DFT-HSE06 run on La₆SiP₂S₃ (C2/m, no. 12), neutral La vacancy (next to 2 P, 3 S and 1 Si), supercell of 36 atoms (remark: doubtful) finished: density of states within about 0.4 eV of the Fermi energy = 0.196 states/eV per atom